DFT results

Formula  Case  Theory  Remark  P_min (q = 0), lowest principal value of the elastic dipole tensor Pij (P > 0 for expansion) [eV]  Middle principal value of the elastic dipole tensor Pij at q = 0 (positive = expands the crystal) [eV]  Maximum eigenvalue of the elastic dipole tensor Pij for q = 0 (positive = expansive) [eV]
ferroelectric orthorhombic hafnia  pair made of aluminum incorporated on the hafnium sublattice and fluorine incorporated on the oxygen sublattice (Al_Hf–F_O), in its lowest form at each charge  HSE06 hybrid DFT  not checked against measurements  -7.4  -3.2  3.3
beta-silicon carbide  pair made of boron incorporated on the carbon sublattice and phosphorus incorporated on the silicon sublattice (B_C–P_Si), in its lowest form at each charge  HSE06 hybrid DFT  not checked against measurements  3.3  3.3  3.6